Simulation summary

At the r2SCAN level, a Ga atom (bonded to 4 O; 3.33 Å from the defect) at interstitial H (charge -1; as a hydroxyl; nearest metals Ga at 2.5 Å, Zn at 2.5 Å, Ga at 2.5 Å, Ga at 2.7 Å and Ga at 2.8 Å) in amorphous Ga-Zn-O with Ga:Zn = 2:1 (remark: not checked against measurements; a learned potential made the glass; metals trap two of the electrons; without the cell's charged background, about 0.2 eV higher per unit of positive charge; with the core hole its sign may differ) shows a ΔE_B(Ga 1s, initial state) with respect to the pristine-film Ga average of -0.09 eV and an initial-state Ga 1s core-level binding energy shift relative to the same atom in the defect-free structure of -0.46 eV.